Calculations on a free-standing 0.94 nm diameter [110] nanowire of Al3Ti in I4/mmm (D022 structure, 24 atoms per repeat, as Al18Ti6) with r2SCAN meta-GGA (remark: magnetic here, unlike the bulk, perhaps spuriously; another spin state competes) yield a highest atom-resolved magnetic moment of 1.20 μB, a min. on-site moment μ$_{min}$ (negative if antiparallel to μ$_{max}$) of -0.01 μB and a Σμ_i over all atoms in the 24-atom cell of 5.03 μB.
Calculations on cleavage fracture on (111) planes in cubic lead sulfide in Fm$\bar{3}$m, no. 225 (interlayer spacing 1.73 Å at the cut, Pb termination on one face and S on the other) with r2SCAN meta-GGA yield a max. atomic magnetic moment (rigid opening displacement δ = 1.9 Å) of 0.08 μB, a max. atomic magnetic moment (rigid opening displacement δ = 2.6 Å) of 0.15 μB and a max. atomic magnetic moment (rigid opening displacement δ = 3.6 Å) of 0.18 μB.
With r2SCAN meta-GGA, we obtain for an isolated [110] nanowire with a diameter of 1.01 nm, made of cubic ScAl in Pm$\bar{3}$m, no. 221 (wire stoichiometry Al$_{10}$Sc$_{10}$, 20 atoms in the 1D unit cell) (remark: magnetic here, unlike the bulk, perhaps spuriously) a highest atom-resolved magnetic moment of 0.58 μB, a min. on-site moment μ$_{min}$ (negative if antiparallel to μ$_{max}$) of -0.02 μB and a Σμ_i over all atoms in the 20-atom cell of 2.34 μB.
With PBEsol on rescaled r²SCAN geometries, we obtain for an isolated [100] nanowire with a diameter of 0.57 nm, made of cubic osmium monosilicide in Pm$\bar{3}$m, no. 221 (wire stoichiometry Os$_3$Si$_3$, 6 atoms in the 1D unit cell) (remark: functionals differ widely on its moments; its moments gain little, and may vanish with more k-points) a highest atom-resolved magnetic moment of 0.00 μB.
With RPBE on rescaled r²SCAN geometries, we obtain for an isolated [10$\bar{1}$0] nanowire with a diameter of 0.78 nm, made of hexagonal titanium in P6$_3$/mmc, no. 194 (14 atoms per unit cell) (remark: partly reconstructed from the ideal cut; a lower magnetic state may have been missed; functionals differ widely on its moments) a highest atom-resolved magnetic moment of 0.12 μB, a min. on-site moment μ$_{min}$ (negative if antiparallel to μ$_{max}$) of -0.04 μB and a Σμ_i over all atoms in the 14-atom cell of 0.17 μB.
With PBEsol on rescaled r²SCAN geometries, we obtain for an isolated [010] nanowire with a diameter of 0.57 nm, made of orthorhombic dinickel silicide in Pnma, no. 62 (wire stoichiometry Ni$_6$Si$_3$, 9 atoms in the 1D unit cell) (remark: functionals differ widely on its moments) a highest atom-resolved magnetic moment of 0.00 μB.
Calculations on a freestanding 0.84 nm thick membrane with (001) surface orientation, made of orthorhombic nickel monosilicide in Pnma, no. 62 (12-atomic-layer slab, Si-terminated on both sides, unrelaxed spacing of 0.59 Å to the subsurface Ni layer) with r2SCAN meta-GGA (remark: magnetic here, unlike the bulk, perhaps spuriously; another spin state competes) yield a highest atom-resolved magnetic moment of 0.06 μB, a min. on-site moment μ$_{min}$ (negative if antiparallel to μ$_{max}$) of 0.00 μB and a Σμ_i over all atoms in the 12-atom cell of 0.34 μB.
With r2SCAN meta-GGA, we obtain for cleavage fracture on (110) planes in cubic zirconium nitride in Fm$\bar{3}$m, no. 225 (cleaved between atomic layers 1.62 Å apart, each surface terminated by both Zr and N) (remark: r2SCAN probably overstates the clean faces' magnetism) a max. atomic magnetic moment (rigid opening displacement δ = 1.9 Å) of 0.17 μB, a max. atomic magnetic moment (rigid opening displacement δ = 2.6 Å) of 0.22 μB, a max. atomic magnetic moment (rigid opening displacement δ = 3.6 Å) of 0.24 μB and a maximum local magnetic moment at large rigid separation of 0.25 μB.
With PBEsol on rescaled r²SCAN geometries, we obtain for a free-standing 0.44 nm diameter [111] nanowire of RuAl in Pm-3m (6 atoms per repeat, as Al3Ru3) a highest atom-resolved magnetic moment of 0.70 μB and a Σμ_i over all atoms in the 6-atom cell of 2.04 μB.